First-principles data

Within r2SCAN, InP (F-43m, cubic) (under a constant hydrostatic tension of 2 GPa, in shear on (111) along [11-2], other stresses relaxed, stress and strain counted from the hydrostatic state) is found to have a length of the most stretched In–P bond at 0% shear strain of 2.584 Å, a length of the most stretched In–P bond at 1.4% shear strain of 2.585 Å, a length of the most stretched In–P bond at 3.5% shear strain of 2.586 Å, a length of the most stretched In–P bond at 7% shear strain of 2.589 Å, a length of the most stretched In–P bond at 10.5% shear strain of 2.593 Å and a length of the most stretched In–P bond at 14% shear strain of 2.600 Å.